Calculated properties

hexagonal hafnium sulfide (HfS2) (P6_3mc) by PBE+D3(BJ) => lattice constant a 3.609 Å, lattice constant c 11.64 Å, density 6.139 g/cm³, mean distance to the nearest neighbour 2.542 Å, mean spacing of the layers 5.819 Å [observed: HfS2 (hexagonal, P-3m1): density = 6.03 g/cm³ (theoretical density)]
dhcp Co, (0001) face, 13.9 Å film by AM05 => density of states within about 0.2 eV of the Fermi level 0.879 states/eV per atom, spin polarisation near the Fermi level -60.97 %, largest spin moment on one atom 1.653 μB
monoclinic Pd3Ni5 intermetallic (Pm) by EAM (force field) => bulk modulus 141 GPa
rhombohedral magnesium zinc telluride (MgZn4Te5) (R3m) by PET-OMat-S (machine-learned potential) (remark: without LO-TO splitting) => highest zone-center phonon 274 cm-1
cubic potassium fluoride (KF) (Fm-3m), neutral F monovacancy (VF), 32-atom cell by GGA-PBEsol => net spin moment of the cell 1 μB, largest spin moment on one atom 0.015 μB
β-Si3N4 (P6_3/m), neutral Si monovacancy (VSi), 28-atom cell by RPBE => net spin moment of the cell 3.985 μB, largest spin moment on one atom 0.918 μB
tetragonal Ba4In2S5Te2 (P4/mbm), (100) face, 4.2 Å film by PBE0@PBE => calculated band gap 3.24 eV
BiSbTe3, sheet by GGA-PBE => calculated band gap 0.72 eV